Compound	Space group	System	Functional	Remark	Result
Ni4In3Bi3	Pm	-	AM05	-	electronic density of states near the Fermi level (within about 0.4 eV) 0.592 states/eV per atom
trigonal B₃P₂Sb	P3m1	v_B× defect (site 5 of 6), 48-atom host supercell	HSE06	doubtful: a hybrid seldom loses a moment, so this one has probably kept a false state from its start	theoretical widest band gap in the vicinity of the Fermi level 0.414 eV; theoretical HOMO-LUMO energy gap ΔE_HL 0.000 eV; total spin magnetic moment of the cell 0.000 Bohr magnetons; maximum spin magnetic moment on a single atom 0.000 Bohr magnetons
OsO2Cl2	-	neutral Cl-on-Os antisite in a sheet, 20-atom cell	r²SCAN+SOC	-	WF 7.23 eV
delafossite AgAlO2	R-3m	Ru substituting for Ag, 1 in 7	r2SCAN	-	total spin magnetic moment of the cell 3 Bohr magnetons
orthorhombic Al₃Ni₂U	Cmmm	Zr_U defect, 1/6 substitution	SOGGA11	-	electron spin polarization in an energy window around E_F 8.44 %; total spin magnetic moment of the cell 1.553 Bohr magnetons
trigonal Pb₂Pd₉Sn	P3̄m1	-	MACE-MPA-0 (machine-learned potential)	-	transverse acoustic velocity v_T in polycrystalline form 2.043 km s⁻¹; elastic Debye temperature θ_D 264.5 K
Pd8AgGa2	C2/m	-	PBEsol	without LO-TO splitting	highest Γ-point phonon frequency 230 cm-1
orthorhombic AlGa₂Hf₂	Fdd2	Nᵢ× defect, 30-atom host supercell	PBEsol	-	electronic density of states near the Fermi level (within about 0.4 eV) 0.399 states/eV per atom
FeB-type SiTi	-	(110) surface plane, 4.7-Å-thick slab	PBEsol	-	electronic density of states near the Fermi level (within about 0.2 eV) 0.882 states/eV per atom
rhombohedral In₂Ir₃Zr₂	R3̄m	-	PBEsol	-	elastic stiffness constant C33 234.5 GPa; elastic stiffness constant C44 46.36 GPa; VRH Poisson's ratio 0.353
tetragonal GaIn₅Mg₄	P4/mmm	-	PET-OMat-S (machine-learned potential)	-	elastic stiffness constant C44 2.36 GPa; VRH Poisson's ratio 0.439; speed of sound (longitudinal, polycrystalline) 2.905 km s⁻¹; transverse acoustic velocity v_T in polycrystalline form 0.955 km s⁻¹; elastic Debye temperature θ_D 113.0 K
Rb2NaRhBr6	P-3m1	-	HSE06	-	lattice constant a 7.513 Å; cell length c 7.116 Å; calculated density 3.706 g cm⁻³; average nearest-neighbour interatomic distance 2.749 Å; separation of the closest pair of atoms 2.499 Å
tetragonal NiPt₂W	I4/mmm	(100) surface plane, 5.7-Å-thick slab	MACE-MPA-0 (machine-learned potential)	-	specific surface energy 2.31 J/m²
FePt2Ni	P4/mmm	neutral Ni vacancy, 32-atom cell, from the pure elements	PET-OMat-S (machine-learned potential)	-	formation energy 1.41 eV
Al2PAs	I-42d	-	r2SCAN	-	formation energy from the elements -0.69 eV per atom
infinite-layer CuO₂Sr	P4/mmm	Mg_Sr defect, 1/8 substitution	HSE06	-	electronic density of states near the Fermi level (within about 0.4 eV) 0.154 states/eV per atom
monoclinic N₃O₂Zr₈	C2/m	(110) surface plane, 11.0-Å-thick slab	MS-B86bl	-	WF 2.83 eV
orthorhombic H₆Li₂O₃S	Amm2	-	r²SCAN+D3(BJ)	-	volume 8.7 Å^3/atom
Lu3Te2SeH3	R32	-	WC	doubtful	electron effective mass m* 0.23 mₑ
RaAgPoF	P4/nmm	(100) surface, 7.0 Å film	N12	-	theoretical bandgap 0.64 eV
tetragonal AlCu₃Ti₄	P4mm	Hf_Ti defect (site 2 of 4), 1/16 substitution	mBEEF	doubtful: it includes the strain energy of another functional's geometry	ΔE_sub 0.07 eV
hexagonal Nb₃Te₄	P6₃/m	Ca_Nb defect, 1/12 substitution	r2SCAN	-	ΔE_sub -1.03 eV
trigonal CaF₆GaLi	P312	(112̄0) surface plane, 7.6-Å-thick slab	r²SCAN+D3(BJ)-ATM+SOC	-	IP 8.78 eV
CaCu2In	Pmma	-	PBEsol	-	softest optical mode frequency at q = 0 (negative if unstable) 67.60 cm-1